DFT results

Rh5SrP3 (Cmcm) | r²SCAN | average QTAIM atomic volume of Sr: 17.9 Å^3 | average QTAIM atomic volume of Rh: 16.1 Å^3 | average QTAIM atomic volume of P: 15.0 Å^3
Ir2Cu2Ca5O12 (P1) | r2SCAN+U | average QTAIM atomic volume of Ca: 11.7 Å^3 | average QTAIM atomic volume of Cu: 11.4 Å^3 | average QTAIM atomic volume of Ir: 11.1 Å^3 | average QTAIM atomic volume of O: 13.7 Å^3